a-SiO2 with OH coverage of 4.1 nm⁻², O atom (bonded to C and Hf; one of 3 alike) of intact adsorbed Hf(OMe)4, θ = 0.69 nm⁻²
functional: HSE06 ΔSCF on r²SCAN+rVV10 geometries
remark: its lab check passed, but had no case like this; one small patch, and a learned potential made the glass; the surface is metastable, as it has a lower form
O 1s XPS binding energy referred to the vacuum level of the surface before adsorption and calibrated to a single measured peak: 536.74 eV
oxygen 1s core-electron binding energy shift (ΔCEBE) from the same level in the substrate: -1.43 eV